With derived from G₀W₀@HSE06, we obtain for MgSe in I-43m an E_g(G0W0) − E_g(HSE06) of 1.29 eV. With r2SCAN+rVV10, we obtain for MnTaO4 in No. 2 a ΔE_f of -2.72 eV per atom.